Computed values

1. CuGd2Mg3Rh2Y (Amm2, no. 38): r2SCAN magnetization 0.93 T, spin polarization at EF 3 %
2. F18KNb6Y (R3, no. 146): r2SCAN F 2p electron count per atom (filled states) 5.5, occupied F 2p band center relative to the valence band maximum -6.62 eV
3. Cs2GeO12W3 (C2, no. 5): r2SCAN distance to the convex hull 0.0 meV per atom, cohesive energy (E_coh) 5.83 eV per atom, mass per unit volume 6.78 g cm⁻³, ΔHf (incl. SOC) -2.303 eV per atom
4. MnRh2Zr3 (Cmmm, no. 65): r2SCAN Zr 4d partial density of states at the Fermi level per eV per Zr atom 0.82, Mn 3d partial density of states at the Fermi level per eV per Mn atom 0.81, Rh 4d partial density of states at the Fermi level per eV per Rh atom 0.53
5. CoPtZn2 (P4/mmm, no. 123): r2SCAN Co-site μ_spin magnitude (incl. SOC) 1.76 μB
6. NbSnZr2 (P4/mmm, no. 123): r2SCAN zirconium electric field gradient (Vzz) 1.34 ×10²¹ V/m², ηQ(Zr) 0.00, unsigned quadrupole coupling constant (QCC) of Zr 5.72 MHz, highest Zr NQR frequency 1.72 MHz, niobium electric field gradient (Vzz) 7.28 ×10²¹ V/m², ηQ(Nb) 0.00
7. C32H22F10N2O6 (P-1, no. 2): r²SCAN+rVV10 ΔE(VB1–VB2) 0.00 eV
8. Ag2F4Hg (Imma, no. 74): r2SCAN me* 0.45 m0